Task: estimate the DFT-r2SCAN result for WFeNiIr (space group I-4m2).
Answer: mean interband ε2 from 800 to 2500 nm 39

Q: What does DFT-r2SCAN give for Sc₄SeS₃ (space group Pm3̄m, #221)?
A: The mean interband ε2 from 800 to 2500 nm is 2.0.

Task: estimate the DFT-r2SCAN result for YZr₂Cu₄Ge₄ (space group Immm, #71).
Answer: mean interband ε2 from 800 to 2500 nm 23

Q: What does DFT-r2SCAN give for LaCu2Ge2 (space group I4/mmm)?
A: The mean interband ε2 from 800 to 2500 nm is 20.